First-principles data

polar orthorhombic (Pca21) ZrO₂ with Nd on 6.25% of the cation sites and compensating vacancies on 1.56% of the O sites, on a (111) polar-phase template at +2% epitaxial strain, in its own energetically favored orientation, one Zr₃₀Nd₂O₆₃ quasirandom configuration; r2SCAN+rVV10; average Bader charge per Nd atom: 2.21 e; average Bader charge per Zr atom: 2.69 e; average Bader charge per O atom: -1.35 e